Calculated properties

Calculations on the band of the symmetric C-H stretch of CH3 bonded to N (mixed with the C-H stretch of CH2 bonded to C and N; one mode per cell) at the reacting site after the step N-H* + Hf(NEtMe)4 → N-Hf(NEtMe)3* + HNEtMe on β-Si3N4(0001) with 6.0 NH2 and 6.0 NH per nm² (1.5 nm² cell) with DFT-PBEsol (remark: the product may have lower forms) yield a mean length of the stretching bonds of 1.114 Å.